Simulation summary

When TiMoGe in P3m1, trigonal is calculated with DFT (PBEsol), the heat of formation is -0.05 eV/atom.
We ran r2SCAN meta-GGA on Mg2ZnO3 in C2/m (C2/m order with 50% unlike pairs) and found that its heat of formation is -2.55 eV/atom.
We ran DFT (PBE) on InB3N4 in P-43m, cubic and found that its heat of formation is -0.16 eV/atom.
When TiFeO3 in R3c is calculated with DFT (PBE), the heat of formation is -2.19 eV/atom. When TiFeO3 (ilmenite, R-3) is measured, the formation enthalpy is -288.5 kcal/mol.
We ran DFT (PBEsol) on Na2NdBiSb in P4/nmm, tetragonal and found that its heat of formation is -0.40 eV/atom.
When WReTe4 in P-6m2 is calculated with r2SCAN meta-GGA (remark: doubtful: it includes the strain energy of another functional's geometry), the heat of formation is 0.03 eV/atom.
When SrCaO2 in P-6m2, hexagonal is calculated with DFT (PBEsol), the heat of formation is -2.82 eV/atom.
When Na5Cl3Br2 in Immm, orthorhombic is calculated with optB88-vdW, the heat of formation is -2.06 eV/atom.
When CuZn3O4 in Cm is calculated with vdW-DF2, the heat of formation is -1.45 eV/atom.
When PbGe2SiO8 in P3m1, trigonal is calculated with DFT (PBE) (remark: doubtful: it includes the strain energy of another functional's geometry), the heat of formation is -1.47 eV/atom.
When MnTe in R-3m is calculated with PET-OMat-S (machine-learned potential), the heat of formation is -0.08 eV/atom. As measured, MnTe (P63/mmc) has a formation enthalpy of -108.7 kJ/mol (298 K).
We ran DFT (PBE) on Ta2NbN3 in P-3m1 and found that its heat of formation is -1.17 eV/atom.